DFT results

## Sn₇PdPb₈Te₁₆ (201̄) (Cm, no. 8)
r²SCAN results
surface energy γ: 0.21 J/m^2

## Sn₂Zn₂As₃N (C2, no. 5)
HSEsol results
magnetic moment per atom: 0.00 μ_B/atom